{"compound": "α-cristobalite SiO2(101) with 4.9 single Si-OH groups per nm²", "system": "reaction O-WCl4* + NH3 → O-WCl3(NH2)* + HCl (co-reactant's ligand exchange; following O-H* + WCl5 → O-WCl4* + HCl; the grafted W is bonded to one O and one OH of the surface), 1.63 nm² slab cell", "method": "r²SCAN+rVV10", "remark": "not checked against measurements", "adsorption energy before reaction (negative if bound) [eV]": -1.68, "reaction energy ΔE, separated reactants → separated products [eV]": 0.17, "reaction energy from separated reactants to separated products, best site found [eV]": 0.04, "reaction energy ΔE, separated reactants → adsorbed products (before desorption) [eV]": -0.33, "desorption energy of the gas-phase product [eV]": 0.50}